| Compound | Case | Method | Remark | d(Mg–O) of the new bond in the product [angstrom] |
|---|---|---|---|---|
| α-cristobalite SiO2(101) with 4.9 single silanols per nm² | reaction O-H* + O-Mg(C5H5)* → (O)2Mg* + CpH (later ligand exchange; following O-H* + MgCp2 → O-Mg(C5H5)* + CpH; the grafted Mg is bonded to one O and one OH of the surface), 1.63 nm² cell | r²SCAN+rVV10 | may be largely strain | 1.90 |